First-principles data

Within PBE+D3(BJ), TaNbS3Se [P3m1] is found to have a density of 6.391 g/cm³, a mean distance to the nearest neighbour of 2.486 Å, a lattice constant a of 3.330 Å, a lattice constant c of 12.15 Å and a mean distance from the Nb site to its 6 nearest neighbours of 2.524 Å. PtAu₄ [Im-3m] was studied in DFT-PBEsol, where its density equals 15.49 g/cm³, its mean distance to the nearest neighbour equals 2.577 Å, its lattice constant a equals 5.951 Å and its mean distance from the Au site to its 2 nearest neighbours equals 2.577 Å. 2H-WTe2 [P63/mmc] was studied in rev-vdW-DF2, where its density equals 9.544 g/cm³, its mean distance to the nearest neighbour equals 2.737 Å, its lattice constant a equals 3.536 Å, its lattice constant c equals 14.11 Å and its mean distance from the W site to its 6 nearest neighbours equals 2.737 Å. Experiment gives WTe2 (Pmn21) a density of 9.43 g/cm³. Within DFT-PBEsol, HgGa₂S₄ [P1] is found to have a density of 5.069 g/cm³, a lattice constant a of 6.581 Å, a lattice constant b of 6.589 Å and a lattice constant c of 7.551 Å. In experiments on HgGa2S4 (defect chalcopyrite, I-4), the density is 5 g/cm³. LiZrNbAg [Pmm2] was studied in DFT-PBE, where its density equals 6.781 g/cm³, its mean distance to the nearest neighbour equals 2.693 Å, its lattice constant a equals 2.772 Å, its lattice constant b equals 4.458 Å, its lattice constant c equals 11.85 Å and its mean distance from the Ag site to its 11 nearest neighbours equals 2.932 Å. Ta4Si3Ge [Cmmm] was studied in DFT (LDA), where its density equals 11.84 g/cm³, its mean distance to the nearest neighbour equals 2.573 Å, its lattice constant a equals 7.024 Å, its lattice constant b equals 9.310 Å, its lattice constant c equals 3.777 Å and its mean distance from the Ta site to its 12 nearest neighbours equals 2.831 Å. Within DFT-PBEsol, Ge [P63/mmc] is found to have a density of 6.530 g/cm³, a mean distance to the nearest neighbour of 2.938 Å, a lattice constant a of 2.938 Å, a lattice constant c of 9.880 Å and a mean distance from the Ge site to its 12 nearest neighbours of 2.967 Å. Experiment gives Ge (diamond, Fd-3m) a density of 5.32 g/cm³ (298 K). Within DFT-PBE, CoPd [P-6m2] is found to have a density of 10.21 g/cm³, a mean distance to the nearest neighbour of 2.639 Å, a lattice constant a of 2.701 Å, a lattice constant c of 4.257 Å and a mean distance from the Pd site to its 12 nearest neighbours of 2.670 Å. Within DFT (LDA), Ga₂AlP₃ [P3m1] is found to have a density of 3.635 g/cm³, a mean distance to the nearest neighbour of 2.338 Å, a lattice constant a of 3.811 Å, a lattice constant c of 18.84 Å and a mean distance from the P site to its 4 nearest neighbours of 2.341 Å. La2BiAlO6 [P4/mmm] was studied in DFT-PBEsol, where its density equals 7.280 g/cm³, its mean distance to the nearest neighbour equals 2.113 Å, its lattice constant a equals 4.156 Å, its lattice constant c equals 8.054 Å and its mean distance from the Bi site to its 6 nearest neighbours equals 2.138 Å. Cd₃PbS₃Se [P3m1] was studied in DFT-PBEsol, where its density equals 5.406 g/cm³, its mean distance to the nearest neighbour equals 2.573 Å, its lattice constant a equals 4.204 Å, its lattice constant c equals 14.45 Å and its mean distance from the Pb site to its 4 nearest neighbours equals 2.843 Å. Cd2SSe [R-3m] was studied in DFT-PBEsol, where its density equals 6.679 g/cm³, its mean distance to the nearest neighbour equals 2.736 Å, its lattice constant a equals 3.891 Å and its mean distance from the Cd site to its 6 nearest neighbours equals 2.754 Å. Within DFT-PBE, wurtzite Si₀.₅Ge₀.₅ is found to have a density of 3.788 g/cm³, a mean distance to the nearest neighbour of 2.425 Å, a lattice constant a of 3.953 Å, a lattice constant c of 6.526 Å and a shortest distance from Si to another atom of 2.425 Å. wurtzite LiF was studied in DFT-r2SCAN, where its density equals 2.199 g/cm³, its mean distance to the nearest neighbour equals 1.853 Å, its lattice constant a equals 3.068 Å, its lattice constant c equals 4.806 Å and its shortest distance from Li to another atom equals 1.853 Å. Experiment gives LiF (rock-salt, Fm-3m) a density of 2.6 g/cm³. Within DFT-PBEsol, ZrGeO₄ [Cmmm] is found to have a density of 5.663 g/cm³, a mean distance to the nearest neighbour of 1.942 Å, a lattice constant a of 6.537 Å, a lattice constant b of 6.679 Å, a lattice constant c of 3.060 Å and a mean distance from the Zr site to its 6 nearest neighbours of 2.077 Å. Within DFT-PBEsol, B1-MoN is found to have a density of 9.224 g/cm³, a mean distance to the nearest neighbour of 2.147 Å, a lattice constant a of 4.294 Å and a mean distance from the Mo site to its 6 nearest neighbours of 2.147 Å. Experiment gives MoN (B1, Fm-3m) a = 4.24 Å (film, after annealing at 6 GPa and 1200 C, minority phase, X-ray diffraction). Experiment gives MoN (phase not stated) a density of 9.18 g/cm³.